[r2SCAN+rVV10] Ag2InGaTe2Se2 [C2], (001) surface: surface energy per unit area = 0.65 J m-2
[DFT-r2SCAN] B36 Pt1 Sc8 Ti9 (10-11) [#166]: surface energy per unit area = 3.10 J m-2
[r2SCAN+rVV10] B4 Cr1 Lu1 (021) [#65], NSP calculation: surface energy per unit area = 3.37 J m-2
[DFT-r2SCAN] Heusler Fe2TiSi (311), NSP calculation: surface energy per unit area = 3.68 J m-2
[DFT-r2SCAN] Pd7Te [Fm-3m], (111) surface: surface energy per unit area = 1.16 J m-2
[r2SCAN+rVV10] Sc3S2 [P63mc], (10-10) surface: surface energy per unit area = 1.07 J m-2
[DFT-r2SCAN] Cu3 Ti5 (103) [#123]: surface energy per unit area = 2.08 J m-2
[DFT-r2SCAN] In1 K3 P2 (121) [#72]: surface energy per unit area = 0.31 J m-2
[DFT-r2SCAN] Au2 Hf1 Pd1 (011) [#59]: surface energy per unit area = 1.51 J m-2
[DFT-r2SCAN] Ca5Al2Sb6 [Pbam], (041) surface: surface energy per unit area = 0.60 J m-2
[DFT-r2SCAN] Be2 Hf2 In1 (100) [#127]: surface energy per unit area = 2.26 J m-2
[DFT-r2SCAN] Co2 Fe8 Si1 (310) [#12]: surface energy per unit area = 2.58 J m-2
[r2SCAN+rVV10] chalcopyrite-type ZnGeP2 (213): surface energy per unit area = 1.15 J m-2
[r2SCAN+rVV10] Hg4 Se6 Si1 (11-1) [#9]: surface energy per unit area = 0.34 J m-2
[DFT-r2SCAN] La1 Ni2 Si1 (100) [#63], NSP calculation: surface energy per unit area = 1.37 J m-2
[r2SCAN+rVV10] Br1 Hg2 I3 (11-3) [#8]: surface energy per unit area = 0.16 J m-2
[r2SCAN+rVV10] As5 Sr8 Te1 (101) [#82]: surface energy per unit area = 0.78 J m-2
[DFT-r2SCAN] Cd2 Hg1 Mg1 Se4 (001) [#121]: surface energy per unit area = 0.48 J m-2
[r2SCAN+rVV10] Br8 In6 Sn1 (2-1-13) [#148]: surface energy per unit area = 0.20 J m-2
[r2SCAN+rVV10] Al1 B2 Bi1 O6 (11-1) [#5]: surface energy per unit area = 1.03 J m-2
[DFT-r2SCAN] MgZnSnO4 [P4122], (110) surface: surface energy per unit area = 1.36 J m-2
[DFT-r2SCAN] Ga2 Mn4 Ru3 (01-1) [#2]: surface energy per unit area = 1.81 J m-2
[DFT-r2SCAN] C3 Nb2 Ta1 (010) [#71]: surface energy per unit area = 1.61 J m-2
[DFT-r2SCAN] Hf1 N1 Zr1 (012) [#31]: surface energy per unit area = 2.08 J m-2
[DFT-r2SCAN] ZrNb2Tc [Immm], (015) surface: surface energy per unit area = 2.49 J m-2
[DFT-PBEsol] Al1 Hf1 Zn2 (001) [#123]: surface energy per unit area = 1.86 J m-2
[r2SCAN+rVV10] Ge1 Li1 Sb1 Te3 (1-10) [#1]: surface energy per unit area = 0.37 J m-2
[DFT-r2SCAN] CF-type CaAl2O4 (101): surface energy per unit area = 1.71 J m-2
[DFT-r2SCAN] Ag2 La1 Pd1 (105) [#139]: surface energy per unit area = 0.81 J m-2
[r2SCAN+rVV10] Ru1 Se32 Te7 (010) [#1] (remark: perhaps lowered by a distortion): surface energy per unit area = 0.21 J m-2
[DFT-r2SCAN] B2 F2 O3 Sn1 (10-10) [#157]: surface energy per unit area = 0.46 J m-2
[DFT-r2SCAN] O5 Sr1 V2 (031) [#59]: surface energy per unit area = 0.99 J m-2